monoclinic Ag2Ga2SeSTe2 (space group C2, No. 5)
functional: evGW0@r2SCAN
calculated E_g^dir: 1.454 eV

cubic CaAgSb (space group F-43m, No. 216)
functional: WC
remark: doubtful: the gap is so narrow that the bands may be crossed or inverted
calculated E_g^dir: 0.227 eV

rhombohedral BaLa2SnO6 (space group R3, No. 146), [0001] axis strained uniaxially by -3%
functional: RS-DDH
calculated E_g^dir: 5.821 eV

orthorhombic InGa2P3 (space group Pmm2, No. 25)
functional: HISS
calculated E_g^dir: 2.428 eV

trigonal KAgTiF6 (space group P312, No. 149), with the lattice vectors of KAgZrF6
functional: hybrid DFT (HSE06)
calculated E_g^dir: 4.832 eV

monoclinic VNO (space group P2_1/c, No. 14)
functional: DFT-LDA
calculated E_g^dir: 0.577 eV

trigonal Ca2MgS3 (space group P-3m1, No. 164)
functional: DFT (PBEsol)
calculated E_g^dir: 3.212 eV

Sn2CAs4 (space group Aea2)
functional: hybrid DFT (HSE06)
remark: doubtful
calculated E_g^dir: 0.808 eV